Simulation summary

Pb2ZrSnO6 (space group P4/mmm, no. 123) by DD-r2SCANH => onset of strong absorption (10 per μm) 4.738 eV, reflectance at 589 nm 16.18 %, refractive index at 589 nm 2.346, extinction coefficient at 589 nm 0.000, refractive index at 193 nm 2.477, extinction coefficient at 193 nm 1.480
PbGeAs2 (space group I-42d, no. 122) by LAK (remark: doubtful: it relaxed to a cell whose proportions differ from the given one's by over 8%) => onset of strong absorption (10 per μm) 1.081 eV, reflectance at 589 nm 47.78 %, refractive index at 589 nm 3.809, extinction coefficient at 589 nm 2.460, refractive index at 193 nm 0.932, extinction coefficient at 193 nm 2.105
Ta2O5 (ditantalum pentoxide) (space group C2/m, no. 12), sheared by +4.5% between the [001] and [010] axes by B3LYP => onset of strong absorption (10 per μm) 5.527 eV, reflectance at 589 nm 9.214 %, refractive index at 589 nm 1.872, extinction coefficient at 589 nm 0.000, refractive index at 193 nm 2.285, extinction coefficient at 193 nm 0.647 [experiment: unstrained Ta2O5 (phase not stated): refractive index 2.28 (at 400 nm)]
PbGe2SSe2 (space group Imm2, no. 44), 2 GPa by LAK => onset of strong absorption (10 per μm) 1.663 eV, reflectance at 589 nm 44.60 %, refractive index at 589 nm 4.393, extinction coefficient at 589 nm 1.623, refractive index at 193 nm 1.160, extinction coefficient at 193 nm 2.064
Ga2SeSTe (space group Cc), +3% shear strain between [010] and [001] by LDA => onset of strong absorption (10 per μm) 2.353 eV, reflectance at 589 nm 29.80 %, refractive index at 589 nm 3.375, extinction coefficient at 589 nm 0.299, refractive index at 193 nm 1.763, extinction coefficient at 193 nm 1.980
SrPbGeSe4 (space group Ama2, no. 40), sheared by +2.4% between the [100] and [010] axes by PBEsol => onset of strong absorption (10 per μm) 1.925 eV, reflectance at 589 nm 38.13 %, refractive index at 589 nm 4.096, extinction coefficient at 589 nm 0.716, refractive index at 193 nm 1.571, extinction coefficient at 193 nm 2.093
M'-LuTaO4 (space group P2/c), +1.5% biaxial strain in the (010) plane by r2SCAN => onset of strong absorption (10 per μm) 5.020 eV, reflectance at 589 nm 14.10 %, refractive index at 589 nm 2.203, extinction coefficient at 589 nm 0.000, refractive index at 193 nm 2.459, extinction coefficient at 193 nm 0.950
CaHF (calcium fluoride hydride) (space group P4_222, no. 93) by PBEsol => onset of strong absorption (10 per μm) 3.661 eV, reflectance at 589 nm 8.954 %, refractive index at 589 nm 1.854, extinction coefficient at 589 nm 0.000, refractive index at 193 nm 1.803, extinction coefficient at 193 nm 1.053
TlTaF6 (space group R-3m, no. 166) by r2SCAN => onset of strong absorption (10 per μm) 6.086 eV, reflectance at 589 nm 6.094 %, refractive index at 589 nm 1.656, extinction coefficient at 589 nm 0.000, refractive index at 193 nm 2.038, extinction coefficient at 193 nm 0.369
K2SrPbSi2O7 (space group P3, no. 143) by HSE06 => onset of strong absorption (10 per μm) 5.145 eV, reflectance at 589 nm 7.231 %, refractive index at 589 nm 1.736, extinction coefficient at 589 nm 0.000, refractive index at 193 nm 2.063, extinction coefficient at 193 nm 0.587
SrPbSn2O6 (space group I-42m, no. 121), -1.5% biaxial strain parallel to (100) by r2SCAN => onset of strong absorption (10 per μm) 4.180 eV, reflectance at 589 nm 14.53 %, refractive index at 589 nm 2.232, extinction coefficient at 589 nm 0.000, refractive index at 193 nm 2.119, extinction coefficient at 193 nm 1.042
Ga6As3P2Sb (space group Cm, no. 8) by PBEsol => onset of strong absorption (10 per μm) 1.396 eV, reflectance at 589 nm 44.23 %, refractive index at 589 nm 4.447, extinction coefficient at 589 nm 1.492, refractive index at 193 nm 1.027, extinction coefficient at 193 nm 2.491
delafossite AgAlO2 (space group R-3m), +1.5% uniaxial strain along [11-20] by HLE16 => onset of strong absorption (10 per μm) 3.745 eV, reflectance at 589 nm 12.36 %, refractive index at 589 nm 2.084, extinction coefficient at 589 nm 0.000, refractive index at 193 nm 1.227, extinction coefficient at 193 nm 1.018
MgGa2SnN4 (space group Fmm2) by r2SCANh => onset of strong absorption (10 per μm) 3.454 eV, reflectance at 589 nm 17.38 %, refractive index at 589 nm 2.430, extinction coefficient at 589 nm 0.001, refractive index at 193 nm 2.598, extinction coefficient at 193 nm 0.952
AlGeP (space group P3m1) by OFR2 => onset of strong absorption (10 per μm) 2.328 eV, reflectance at 589 nm 35.99 %, refractive index at 589 nm 3.990, extinction coefficient at 589 nm 0.184, refractive index at 193 nm 1.151, extinction coefficient at 193 nm 2.656
Pb3CdS4 (space group P-43m, no. 215) by GW (G0W0@HSE06) => onset of strong absorption (10 per μm) 2.820 eV, reflectance at 589 nm 21.93 %, refractive index at 589 nm 2.762, extinction coefficient at 589 nm 0.000, refractive index at 193 nm 1.448, extinction coefficient at 193 nm 2.227